Calculated properties

Within LAK on r²SCAN geometries, a Zn atom (bonded to 4 O; 3.68 Å from the defect) at an O vacancy (charge +2; the missing O was bonded to 1 In and 2 Ga; nearest metals Ga at 2.2 Å, In at 2.3 Å, Ga at 2.4 Å, Ga at 3.4 Å and Zn at 3.5 Å) in amorphous indium gallium zinc oxide with an atomic ratio of In:Ga:Zn = 2:3:1 (remark: such values missed their lab check; a learned potential made the glass) is found to have a ⁶⁷Zn NQCC (C_Q) of -23.1 MHz.
A Zn atom (bonded to 3 O; to 4 O without the defect; 2.64 Å from the defect) at an O vacancy holding one H (charge +1; as H on metal; the missing O was bonded to 4 Zn; nearest metals Zn at 2.0 Å, Zn at 2.1 Å, Zn at 2.2 Å, Zn at 2.6 Å and Zn at 3.6 Å) in amorphous In-Zn mixed oxide with a molar In-to-Zn ratio of 1:5 was studied in r²SCAN (remark: such values missed their lab check; a learned potential made the glass; includes a lasting rearrangement of the glass), where its ⁶⁷Zn NQCC (C_Q) equals 48.3 MHz and its electric-field-gradient (EFG) asymmetry η equals 0.10.